Simulation summary

Crystal; Symmetry; Functional; Theoretical band gap with spin-orbit coupling [eV]
BaPt2Zn3; Cmcm; DFT (r2SCAN); 0.00
NiRu3Sb12; R-3; r²SCAN+rVV10; 0.00
PuRuGaH2; Cmcm; DFT (r2SCAN); 0.00
Tl4RhSbCl12; P4/mmm; hybrid DFT (HSE06); 1.42